formula  case  theory  remark  result
OH-terminated amorphous SiO2 (4.1 OH nm⁻²)  reaction O-H* + SiH3Me → O-SiH2Me* + H2 (SiH3Me = methylsilane), 1.45 nm² supercell  r2SCAN+rVV10  one patch of a glass that a learned potential made; the slab has a lower form  Bader atomic charge of the Si atom taking part in the reaction, at the transition state 2.92 e
a-Si3N4 with 4.3 NH2/nm² and 4.3 NH/nm²  reaction Mo(CO)6 → MoC6O6(NH2)* (in which the surface's Si-N bond parts, with what it took from the surface in brackets) at a full inhibitor layer of acetic acid (bound by AcOH + NH2* → C2H3O2* + NH3; 4.3 per nm²), less one molecule per cell,, 1.16 nm² supercell  r2SCAN+rVV10  one patch of a glass that a learned potential made; the slab has a lower form  Bader atomic charge of the Si atom taking part in the reaction, at the transition state 3.17 e; Bader atomic charge of the N atom taking part in the reaction, at the transition state -1.64 e; Bader atomic charge of the C atom taking part in the reaction, at the transition state 0.92 e; Bader atomic charge of the O atom taking part in the reaction, at the transition state -1.30 e